Computed values

the CaHCl(001) (P4/nmm)/BaSnO3(100) (Pm-3m) interface was studied in r2SCAN+rVV10, where its work of separation equals 0.301 J/m2, its shortest interfacial contact distance equals 2.99 angstrom and its dipole-induced potential shift at the interface equals -0.334 eV.
Within r2SCAN+rVV10, the In(101)/orthorhombic perovskite-structured CaTiO3(001) interface (remark: this method failed a lab check: a work of adhesion's change between two substrates) is found to have a work of separation of 0.530 J/m2, a min(W_sep, 2γ_metal) of 0.534 J/m2 and a wetting angle of 88.0 °.
Within r2SCAN+rVV10, the LaB6(111) (Pm-3m)/ScAl3(111) (Pm-3m) interface is found to have a work of separation of 2.92 J/m2, a shortest interfacial contact distance of 2.32 angstrom and a contact potential Vc of -0.416 eV.
Within r2SCAN+rVV10, the RbSmSe2(10-11) (R-3m)/BaCO3(001) (Pnma) interface is found to have a work of separation of 0.434 J/m2, a shortest interfacial contact distance of 2.62 angstrom and a dipole-induced potential shift at the interface of 0.196 eV.
Within r2SCAN+rVV10, the W(110)/rock salt-structured VN(110) interface is found to have a work of separation of 4.43 J/m2, a min(W_sep, 2γ_metal) of 4.43 J/m2, a wetting angle of 82.4 ° and an interfacial distance of 1.62 angstrom.
the LaPt2(110) (Fd-3m)/TiC(100) (Fm-3m) interface was studied in r2SCAN+rVV10, where its work of separation equals 2.51 J/m2, its shortest interfacial contact distance equals 2.06 angstrom and its contact potential Vc equals -1.37 eV.
Within r2SCAN+rVV10, the Y2MoO6(010) (C2/c)/TaON(100) (P21/c) interface is found to have a work of separation of 2.49 J/m2, a shortest interfacial contact distance of 1.90 angstrom and a dipole-induced potential shift at the interface of -0.636 eV.
the Cu(110) (Fm-3m)/SrIn2P2(0001) (P63/mmc) interface was studied in r2SCAN+rVV10 (remark: this method failed a lab check: work of separation), where its work of separation equals 2.42 J/m2.
the SnF4(001) (I4/mmm)/LaSF(001) (P4/nmm) interface was studied in r2SCAN+rVV10, where its work of separation equals 0.619 J/m2, its shortest interfacial contact distance equals 2.54 angstrom and its dipole-induced potential shift at the interface equals 0.265 eV.
Within r2SCAN+rVV10, Pm-3m HoRh(110) on P63/mmc Ru(10-11), fit 4 is found to have a work of separation of 3.80 J/m2, a shortest interfacial contact distance of 2.49 angstrom and a contact potential Vc of -1.27 eV.
the ErMg(110) (Pm-3m)/Sr2GeSe4(010) (Ama2) interface, coincidence cell 2 was studied in r2SCAN+rVV10 (remark: this method failed a lab check: work of separation), where its work of separation equals 1.70 J/m2.
Pnma MoO3(100) on R-3m RbSmS2(11-20) was studied in r2SCAN+rVV10, where its work of separation equals 0.469 J/m2, its shortest interfacial contact distance equals 2.42 angstrom and its dipole-induced potential shift at the interface equals 1.56 eV.
Within r2SCAN+rVV10, the CaCd2P2(0001) (P-3m1)/WSe2(0001) (P63/mmc) interface is found to have a work of separation of 0.404 J/m2, a shortest interfacial contact distance of 2.99 angstrom and a dipole-induced potential shift at the interface of 0.222 eV.
Within r2SCAN+rVV10, Sn(100) on Ta2C(0001) (anti-CdI2 structure) is found to have a work of separation of 3.16 J/m2, a min(W_sep, 2γ_metal) of 1.19 J/m2, a wetting angle of 0 ° and an interfacial distance of 2.41 angstrom.
Within r2SCAN+rVV10, Cmc21 Rb2Se3(110) on F-43m GaAs(111)B, fit 2 is found to have a work of separation of 0.741 J/m2, a shortest interfacial contact distance of 2.37 angstrom and a dipole-induced potential shift at the interface of -1.45 eV.
the Ag3Sn(100) (Pmmn)/Ru(0001) (P63/mmc) interface, coincidence cell 2 was studied in r2SCAN+rVV10, where its work of separation equals 3.03 J/m2, its shortest interfacial contact distance equals 2.66 angstrom and its contact potential Vc equals -0.601 eV.